We ran r2SCAN meta-GGA on Cu5Mg3 in Cmmm and found that its unscreened Drude plasma energy is 8.19 eV, its minimum unscreened plasma energy over polarizations is 7.97 eV, its ħω of the lowest plasmon is 11.27 eV, its negative of the ratio of the real to the imaginary part of the permittivity at 633 nm is 1.2, its fraction of incident sunlight absorbed by an opaque specimen is 19 % and its visible transmittance T_vis at a film thickness of 10 nm is 30 %.
We ran r2SCAN meta-GGA on InMgY2 in P4/mmm and found that its minimum Y–In interatomic distance is 3.26 Å and its minimum Y–Mg interatomic distance is 3.26 Å.